First-principles data

- Hf3Si2 [No. 127], Mo-for-Si substitution (Mo_Si), 1 in 12: r2SCAN+SOC (remark: doubtful: it includes the strain energy of another functional's geometry) substitution energy E_sub 3.5 eV
- MgCd2Te3 [Cc], Ag substituting for Cd (site 2 of 2), 1 in 12: PBEsol substitution energy E_sub 1.4 eV
- spinel GeCu2O4, Ir-for-Cu substitution (Ir_Cu), 1 in 8: HSE06 substitution energy E_sub 2.0 eV
- Sn7Ge2Si5 [No. 44], Al-for-Sn substitution (Al_Sn) (site 6 of 7), 1 in 14: PBEsol (remark: doubtful: it relaxed to a cell whose proportions differ from the given one's by over 8%) substitution energy E_sub 0.0 eV
- YK2SbSe4 [No. 10], N-for-Se substitution (N_Se) (next to 1 Sb and 2 Y), 1 in 16: PET-MAD-S 1.6 (machine-learned potential) substitution energy E_sub 2.1 eV
- Cu3NiMg2 [No. 166], Zn-for-Mg substitution (Zn_Mg), 1 in 8: BLYP (remark: doubtful: it includes the strain energy of another functional's geometry) substitution energy E_sub 0.5 eV
- Sn2Zn3O7 [No. 36], Mg-for-Zn substitution (Mg_Zn) (site 2 of 2), 1 in 12: r2SCAN substitution energy E_sub -2.7 eV
- CuAu4 [No. 139], Pd-for-Au substitution (Pd_Au) (next to 8 Au and 4 Cu), 1 in 20: r2SCAN+SOC (remark: doubtful: it includes the strain energy of another functional's geometry) substitution energy E_sub -0.4 eV
- 2H-CuYO2 [No. 194], Re-for-Y substitution (Re_Y), 1 in 8: r2SCAN (remark: doubtful: it includes the strain energy of another functional's geometry) substitution energy E_sub 8.6 eV
- GaInO3 II, Cu-for-Ga substitution (Cu_Ga), 1 in 6: PBEsol (remark: doubtful: two programs disagree under PBEsol) substitution energy E_sub 4.1 eV
- Ga2CuSc [No. 123], Nb-for-Sc substitution (Nb_Sc), 1 in 8: r2SCAN substitution energy E_sub 0.4 eV
- LaPt2PdSi2 [C2/m], Au substituting for Pt, 1 in 8: PET-MAD-S 1.6 (machine-learned potential) substitution energy E_sub 1.2 eV
- Ge3Se2Te [No. 156], S-for-Se substitution (S_Se) (site 2 of 2), 1 in 8: LDA (remark: doubtful: it includes the strain energy of another functional's geometry) substitution energy E_sub -0.1 eV
- Sb4SeTe5 [No. 160], S-for-Se substitution (S_Se), 1 in 4: SevenNet-0+D3(BJ) (machine-learned potential) substitution energy E_sub 0.1 eV
- Ga4Zn3PtSr2 [No. 21], Au-for-Zn substitution (Au_Zn) (5-fold site), 1 in 9: vdW-DF-cx (remark: doubtful: it includes the strain energy of another functional's geometry) substitution energy E_sub -0.5 eV
- chalcopyrite zinc tin arsenide, Re substituting for Sn, 1 in 8: HSE06 (remark: doubtful: it includes the strain energy of another functional's geometry) substitution energy E_sub 2.6 eV
- HgCd6S4Se3 [No. 160], Zn-for-Cd substitution (Zn_Cd) (site 4 of 6), 1 in 18: r2SCAN substitution energy E_sub -0.2 eV
- Zn3Cd4Te7 [No. 160], Tl-for-Cd substitution (Tl_Cd) (site 1 of 4), 1 in 12: r2SCAN+D4 (remark: doubtful: it includes the strain energy of another functional's geometry) substitution energy E_sub 1.4 eV
- rock-salt InAs, Sb-for-In substitution (Sb_In), 1 in 27: r2SCAN (remark: doubtful) substitution energy E_sub 0.4 eV
- Bi2AlIn [No. 122], Zn-for-In substitution (Zn_In), 1 in 8: HSE06 (remark: doubtful: it includes the strain energy of another functional's geometry) substitution energy E_sub 0.6 eV
- Hg4MgTe5 [No. 8], Bi-for-Te substitution (Bi_Te) (site 5 of 5), 1 in 15: r2SCAN substitution energy E_sub 1.5 eV
- TiZnSiO5 [No. 9], Al-for-Si substitution (Al_Si), 1 in 4: PET-OMat-S (machine-learned potential) substitution energy E_sub 1.6 eV
- Nb5Si3 [No. 193], Re-for-Si substitution (Re_Si), 1 in 12: r2SCAN+SOC (remark: doubtful: it includes the strain energy of another functional's geometry) substitution energy E_sub 2.1 eV
- Hg6CdTe7 [No. 8], Se-for-Te substitution (Se_Te) (site 6 of 7), 1 in 21: r2SCAN+SOC (remark: doubtful: it includes the strain energy of another functional's geometry) substitution energy E_sub 0.0 eV
- Mo5V3N8 [No. 164], O-for-N substitution (O_N) (next to 3 Mo and 3 V), 1 in 16: PBEsol substitution energy E_sub -1.3 eV
- Sn2Hf2S7Se [No. 156], Pb-for-Sn substitution (Pb_Sn) (next to 6 S), 1 in 6: HSE06+D3(BJ) (remark: doubtful: it includes the strain energy of another functional's geometry) substitution energy E_sub 1.6 eV
- Bi2Al4O9 [Pbam], Ti substituting for Bi, 1 in 4: MACE-MPA-0 (machine-learned potential) substitution energy E_sub -3.0 eV
- Os2YbSi2 [No. 139], Ge-for-Si substitution (Ge_Si), 1 in 10: MS-B86bl (remark: doubtful: it includes the strain energy of another functional's geometry) substitution energy E_sub 0.5 eV
- Ta3C2 [No. 166], Zr-for-Ta substitution (Zr_Ta) (6-fold site), 1 in 21: r2SCAN substitution energy E_sub -0.6 eV
- SiO2 [Cc], Br substituting for O (site 2 of 4), 1 in 24: PBEsol substitution energy E_sub 5.9 eV
- ScW2Al4 [I4/mmm], Sn substituting for Al, 1 in 16: rSCAN (remark: doubtful: it includes the strain energy of another functional's geometry) substitution energy E_sub 1.1 eV
- GaPt6Y [No. 123], Zn-for-Ga substitution (Zn_Ga), 1 in 4: PBEsol substitution energy E_sub 0.5 eV